First-principles data

formula, symmetry, system, functional, remark, result, experimental value
rubidium lead tribromide, Pna21, -, r2SCAN+rVV10, -, V/N 36.6 Å³ per atom, -
SrPb2P2, P63/mmc, -, r2SCAN+rVV10, -, V/N 31.4 Å³ per atom, -
Sillén-type BaBiBrO2, -, -, hybrid DFT (HSE06), -, calculated minimum vertical gap between the valence and conduction bands 4.28 eV, -
niobium tetratelluride, P4/mcc, -, r2SCAN+rVV10, -, magnetization M 0.00 μB per atom, -
ScTe2Tl, I4/mcm, -, hybrid DFT (HSE06), -, calculated band gap 1.77 eV, -
LaNi4P3, P4/mmm, -, DFT (r2SCAN), -, magnetization M 0.00 μB per atom, -
BiCsHgTe3, Cmcm, -, r2SCAN+rVV10, -, E_form -0.58 eV atom⁻¹, -
SbSi4, R-3m, -, r2SCAN+rVV10, -, E_form 0.06 eV atom⁻¹, -
BeTe2, P-421m, -, rev-vdW-DF2, -, magnetization M 0.00 μB per atom, -
yttrium trifluoride, Pm-3m, -, DFT-PBE, -, mass density 2.88 g/cm^3; atomization energy per atom 6.03 eV atom⁻¹, "YF3 (Pnma): density 5.069 g/cm³, cohesive energy 6.14 eV per atom (heats of formation)"
Cu2La4O4Se3, Amm2, -, r2SCAN+rVV10, -, V/N 19.3 Å³ per atom, -
AgBaP, P63/mmc, -, DFT-PBE, -, mass density 5.78 g/cm^3; decomposition energy (negative if stable) -67 meV per atom; atomization energy per atom 3.40 eV atom⁻¹, -
ThNiPt2, Pnma, -, DFT (r2SCAN), -, V/N 17.9 Å³ per atom, -
F4LiTl, P21212, -, DFT-PBE, -, E_form -2.15 eV atom⁻¹, -
LiH2PO4·H2O, P1, -, r2SCAN+D4, -, calculated minimum vertical gap between the valence and conduction bands 6.39 eV, -
CaKSb, P63/mmc, -, DFT (r2SCAN), -, V/N 32.0 Å³ per atom, -
CsFeI4, I41/a, -, r2SCAN+U+rVV10, -, magnetization M 0.00 μB per atom, -
RhZr2, I4/mcm, -, DFT (r2SCAN), -, magnetization M 0.00 μB per atom, -
AuBr6Rb2Rh, Fm-3m, -, r2SCAN+rVV10, -, V/N 28.8 Å³ per atom, -
LaCrC2, Amm2, -, DFT (r2SCAN), -, magnetization M 0.00 μB per atom, -
perovskite rubidium manganese trifluoride, -, -, r2SCAN+U, -, V/N 15.3 Å³ per atom, -
BNaO5U, P63/mmc, "ion: Na, by: vacancy", the learned potential PET-OMat (on structures that it relaxed and DFT didn't), -, Em for Na vacancy migration (ML potential) 1.75 eV; Em(V_Na) for 3D percolation (MLIP) 2.87 eV, -
Ca2CrO6Re, P21/c, -, DFT (r2SCAN), -, V/N 11.2 Å³ per atom, -
BaCu2O2, I41/amd, -, DFT (r2SCAN), -, shear elastic modulus 23 GPa; E 62 GPa, -
nickel orthogermanate, Fd-3m, -, DFT-PBE, -, site magnetic moment (max.) 1.53 μ_B; spontaneous magnetization 0.00 T; energy gain of the FM state over the most stable alternative spin configuration -17 meV per magnetic atom, "ordered moment 2.2 μB (cubic, for Ni, 4.2 K)"
B3MnRe2, Cmcm, -, DFT-PBE, -, shear elastic modulus 145 GPa; E 378 GPa, -
Be16Ge7Sc6, P-6, -, "the learned potential PET-MAD, at its own relaxed structure and not DFT's", -, MLIP-relaxed volume 12.91 Å³ per atom; MLIP formation energy (MLIP-relaxed structures) -0.377 eV atom⁻¹; MLIP energy above competing phases (MLIP-relaxed structures) 65 meV per atom, -
AuCs3O3, P-1, -, hybrid DFT (HSE06), -, calculated band gap 3.35 eV, -
BrCl3Mn2, P21, -, a study of an altermagnet's splitting in HSE06 (with r2SCAN+U's k-mesh correction), -, average altermagnetic spin splitting (HSE06) 0.081 eV, -
NaRhS2, R-3m, -, r2SCANh, -, magnetization M 0.00 μB per atom, -
Cl2Cr3S6V2, P-3m1, -, DFT (r2SCAN), the magnetic order is undecided, site magnetic moment (max.) 2.68 μ_B; spontaneous magnetization 0.00 T; energy gain of the FM state over the most stable alternative spin configuration -10 meV per magnetic atom, -
GeLiNiSc, F-43m, -, DFT-PBE, -, mass density 5.47 g/cm^3; decomposition energy (negative if stable) 2 meV per atom; atomization energy per atom 4.18 eV atom⁻¹, -